First-principles data

* WAlS4 (space group Cmmm, no. 65): r²SCAN (remark: without LO-TO splitting) highest zone-center phonon 442 cm-1
* Co2Zn2Ge (space group P-3m1), -2.4% uniaxial strain along [11-20]: LDA (remark: without LO-TO splitting) highest zone-center phonon 316 cm-1
* ZrNbAs (space group I4/mmm, no. 139), (001)-plane biaxial strain: -1.6%: PET-OMAD-S (machine-learned potential) (remark: without LO-TO splitting) highest zone-center phonon 271 cm-1
* Ti6Al3C2N (space group Cm, no. 8), (010)-plane biaxial strain: -1.2%: MACE-MPA-0 (machine-learned potential) (remark: without LO-TO splitting) highest zone-center phonon 653 cm-1
* Pt2CdAl (space group P4/mmm): PBEsol (remark: without LO-TO splitting) highest zone-center phonon 346 cm-1
* HfTi2S6 (space group P-31m, no. 162), constrained to the HfNb2S6 lattice: rVV10 (remark: without LO-TO splitting) highest zone-center phonon 336 cm-1
* Pd5ZnAs (space group P4/mmm, no. 123): r²SCAN (remark: without LO-TO splitting) highest zone-center phonon 238 cm-1
* monoclinic Cu2GeS3 (space group Cc): MACE-MPA-0 (machine-learned potential) (remark: without LO-TO splitting) highest zone-center phonon 354 cm-1
* NiAu3 (space group P4/mmm), -3% biaxial strain in the (001) plane: r²SCAN (remark: without LO-TO splitting) highest zone-center phonon 216 cm-1
* β-SrBr2 (space group Fm-3m): LDA (remark: without LO-TO splitting) highest zone-center phonon 120 cm-1
* In6AlAs6Sb (space group R3m, no. 160), P = 4 GPa: PET-MAD-S 1.6 (machine-learned potential) (remark: without LO-TO splitting) highest zone-center phonon 387 cm-1
* TaVS5 (space group P-1, no. 2): PBEsol (remark: without LO-TO splitting) highest zone-center phonon 443 cm-1
* Ga2Al2P3Sb (space group R3m, no. 160): PBEsol (remark: without LO-TO splitting) highest zone-center phonon 434 cm-1
* Zn8SeTe7 (space group P3m1): PBEsol (remark: without LO-TO splitting) highest zone-center phonon 222 cm-1
* SnSTe (space group P63mc, no. 186), uniaxial strain ε = +1% along [1-100]: HSE06+D3(BJ) (remark: without LO-TO splitting) highest zone-center phonon 298 cm-1
* AlVO4 (space group F-43m, no. 216): PBE0-1/3 (remark: without LO-TO splitting) highest zone-center phonon 1104 cm-1